compound, case, theory, remark, result
the reaction C6H6* → cyclo[CCHCHCHCHCH]* + H* on Ir(100), -, rev-vdW-DF2, not checked against measurements, reaction energy (each species adsorbed separately) 0.66 eV
a-SiO2 slab carrying 1.4 free OH per nm² of surface, "etch step (*O)2SiF2 + HF(g) → (*O)SiF3 + *OH (HF breaking the Si-O back bond, with a neighbouring group of the surface as the proton's relay; once the site has reacted with 1 HF), 1.45 nm² slab cell, reaction at the Si with starting bonds of 1.58 and 1.58 Å to F and 1.59 and 1.61 Å to O, of which the 1.61 Å one is cleaved", r²SCAN+rVV10, "not checked against measurements; one patch of a glass that a learned potential made; one site of one small amorphous model; other bonds change too; the surface is metastable, as it has a lower form", reaction energy (from the separated reactants to the product) -0.89 eV
reaction Al(C2H5)2(dmap)* → Al(C2H5)(dmap)* + C2H5* on Al/Cu-terminated θ-CuAl2(101), dmap: 1-dimethylamino-2-propoxide, rev-vdW-DF2, this method puts whole depositions too far uphill, reaction energy (each species adsorbed separately) -0.41 eV
Si(100)-(2×1) passivated with one I per dimer atom (two per dimer), "etch step (*Si)2(*SiI)SiI + Br(g) → (*Si)2SiIBr + *SiI• (Br• breaking the Si-Si dimer bond), 1.18 nm² slab cell", rev-vdW-DF2//r²SCAN+rVV10, "not checked against measurements; a ligand bridges two atoms, which the equation doesn't show; includes the strain of a crowded layer; without the halogen atom's spin-orbit coupling", reaction energy (from the separated reactants to the product) 0.08 eV
splitting of surface-bound SiH3Cl into adsorbed SiH3 and one chlorine adatom on the silicon-terminated (111) face of CoSi2 precovered with 5.4 cobalt atoms per square nanometer, slab cell with a surface area of 1.12 nm², rev-vdW-DF2, not checked against measurements; an adsorbed state may be short-lived; it may split as it lands, reaction energy (each species adsorbed separately) -0.47 eV
otherwise clean Ge(111)-2×2 with adatoms, "reaction I* + H* → HI(g) (recombinative desorption) at an adatom and the nearest rest atom (Ge-I and Ge-H), 1.66 nm² cell", rev-vdW-DF2//r²SCAN+rVV10, not checked against measurements, reaction energy (to the separated products) 1.42 eV
the reaction N2H4* → NH2NH* + H* on Rh(211) precovered with 1.7 hfac per nm², "1.78 nm² cell, hfac: hexafluoroacetylacetonate", r²SCAN+rVV10//rev-vdW-DF2, "not checked against measurements; the layer rearranges into a higher form than its reference, and a lower one may exist; the layer has a lower arrangement that the search missed; the search may have missed a lower arrangement of the layer; the slab's lower magnetic state isn't used", reaction energy (each species adsorbed separately) 0.08 eV
H elimination from adsorbed Zr(CH3)2 to adsorbed Zr(CH2)(CH3) on Si-terminated ZrSi2(021) (lattice axes c < a < b), -, optB88-vdW//rev-vdW-DF2, this method puts whole depositions too far uphill, reaction energy (each species adsorbed separately) -0.65 eV
reaction SiH3CH3* → SiH2CH3* + H* on Si-terminated NiSi2(111) precovered with 5.2 CH2CHCH2 per nm², slab cell with a surface area of 1.15 nm², RPBE//rev-vdW-DF2, not checked against measurements; the surface itself rearranges; the layer has a lower arrangement that the search missed; the search may have missed a lower arrangement of the layer, reaction energy (each species adsorbed separately) 0.48 eV
reaction NiCp(NO)* → Ni(NO)* + (Cp)* on Al-terminated NiAl(100), -, r²SCAN+rVV10//rev-vdW-DF2, "this method puts whole depositions too far uphill; an adsorbate's ring lies on the surface, and has nearly left its metal", reaction energy (each species adsorbed separately) -0.15 eV
reaction AlH(EtCp)* → Al(EtCp)* + H* on Al/Ru-terminated RuAl(110), -, rev-vdW-DF2, "this method puts whole depositions too far uphill; an adsorbate's ring lies on the surface, and has nearly left its metal", reaction energy (each species adsorbed separately) -0.02 eV
hydroxylated m-ZrO2(001) with 7.5 bridging OH per nm², "reaction O-H* + SiH3(NiPr2) → O-SiH3* + HNiPr2 (first ligand exchange), A_cell = 1.07 nm²", r²SCAN+rVV10, not checked against measurements, "reaction energy (from the separated reactants to the separated products, at the best site found) -0.94 eV"